Task: estimate the DFT (r2SCAN) result for GaHfV$_2$N$_2$ (P6$_3$/mmc, no. 194).
Answer: net magnetic moment 0.00 μB/atom

Q: What does DFT (r2SCAN) give for the Na$_8$Al$_6$HSi$_6$O$_{26}$F (11$\bar{1}$) surface (P1, no. 1) (remark: may be polar)?
A: The surface energy is 1.11 J/m2.

Q: What does r²SCANh give for Zn$_{16}$Sn$_{15}$O$_{45}$(SeO$_3$) (R3, no. 146)?
A: The density is 6.84 g/cm³.

Q: What does a learned potential, on a structure that the potential relaxed and DFT didn't give for Ca7Cu8PdO16 (P4mm)?
A: The volume by a learned potential, on a structure that it relaxed and DFT didn't is 11.98 Å³ per atom, the formation energy by a learned potential, on a structure that it relaxed and DFT didn't is -1.790 eV per atom and the energy above rivals by a learned potential, on a structure that it relaxed and DFT didn't is 83 meV per atom.

Task: estimate the r²SCANh result for Mg$_{24}$OsMo$_7$N$_{32}$ (Cm, no. 8).
Answer: computed band gap 2.02 eV

Task: estimate the r²SCAN+rVV10 result for spinel CuAl$_5$S$_8$.
Answer: density 3.09 g/cm³, energy above competing phases -18 meV/atom and cohesive energy 4.58 eV/atom
In the lab, Cu0.5Al2.5S4 (alloy, spinel, Fd-3m) shows a density of 3.06 g/cm³ (X-ray density).

Q: What does r²SCAN, against HSE06's band edges give for a Li interstitial defect in Zr$_3$SiO$_8$ (I$\bar{4}$2m, no. 121)?
A: The defect's donor level, below the conduction-band bottom is 0.75 eV and the defect's deepest level, from the nearer band edge is 0.75 eV.

Q: What does DFT (r2SCAN) give for the (101) surface of CaAu (Cmcm)?
A: The surface energy is 0.70 J/m2.

Task: estimate the r²SCANh result for K$_7$SmIrTa$_7$O$_{24}$ (P1, no. 1).
Answer: density 6.94 g/cm³ and energy above competing phases 113 meV/atom

Q: What does hybrid DFT (HSE06) give for orthorhombic LaTiO3 (Pnma)?
A: The computed band gap is 1.71 eV.
As measured, LaTiO3 (Pnma) has a band gap of 0.2 eV (orthorhombic perovskite, Mott gap).

Task: estimate the DFT (PBEsol) result for Mo$_3$N$_4$ (Pm$\bar{3}$m, no. 221).
Answer: density 7.91 g/cm³, energy above competing phases 307 meV/atom and states at Fermi level 0.55 per eV per atom

Q: What does DFT (r2SCAN) give for Sc$_6$CO$_6$ (R$\bar{3}$m, no. 166)?
A: The net magnetic moment is 0.00 μB/atom.

Q: What does DFT (r2SCAN) give for LiMg$_2$AlF$_8$ (P$\bar{4}$2$_1$m, no. 113)?
A: The volume is 10.3 Å³/atom.

Q: What does DFT (r2SCAN) give for Sc4Ru3In (P4/mmm)?
A: The shear modulus is 55 GPa and the Young's modulus is 145 GPa.

Task: estimate the the study of a defect (r²SCAN+rVV10, against HSE06's band edges) result for a H interstitial defect in Cs$_2$Au$_2$TiTe$_4$ (P4$_2$/mcm, no. 132).
Answer: defect's formation energy in mid-gap, under the growth that favours it 1.89 eV

Task: estimate the hybrid DFT (HSE06) result for BeZnAsI (P3m1, no. 156).
Answer: computed band gap 1.35 eV